DFT results

Crystal; Symmetry; Case; Functional; Remark; Result
Ti4NbAl11; P4mm; Nb-site Ta, 1 out of 4; hybrid DFT (HSE06); -; density of states within about 0.4 eV of the Fermi level 0.311 states/eV per atom
Li2RaGeSe4; I-42m; (100) surface, 7.0 Å film; DFT-PBEsol; -; surface energy 0.38 J/m2
matlockite-type BaFI; P4/nmm; (100) surface, 13.8-Å-thick slab; AM05; -; calculated band gap 4.19 eV
Ba5Ge2Bi; I4/mcm; neutral Ge interstitial, 32-atom cell; DFT (r2SCAN); -; largest shift of a host atom 0.869 Å
PtSe; P6_3/mmc; -; SCAN; -; density of states within about 0.4 eV of the Fermi level 0.533 states/eV per atom
Mg2NF; Fd-3m; -; SCAN+rVV10; -; calculated band gap 1.29 eV
W2Nb2VCr3C6; Pm; -; DFT-PBEsol; doubtful: the cell and its end members may not have kept one structure; energy of mixing from WNbV2C3 and WNbCr2C3 in the R3m structure -26.24 meV/atom
Al7P2As3Sb2; R3m; neutral vacant Al site (site 4 of 7), 56-atom simulation cell; r2SCAN+D3(BJ); doubtful: the moment doesn't fit the electron count, so bands are partly filled on this k-mesh; "net spin moment of the cell 1.518 μB; largest spin moment on one atom 0.227 μB"
ZrCu3; P63/mmc; (0001) surface, 4.2 Å film; HISS; -; work function 3.95 eV
ScHfZr2N; P2/m; -; DFT-PBEsol; -; density of states within about 0.4 eV of the Fermi level 0.888 states/eV per atom
beta-Nb2C; -; Nb-site As, 1 out of 18; HISS; -; density of states within about 0.4 eV of the Fermi level 0.307 states/eV per atom
PtGe2; Pnnm; (110) surface, 4.2-Å-thick slab; DFT (r2SCAN); -; surface energy 1.03 J/m2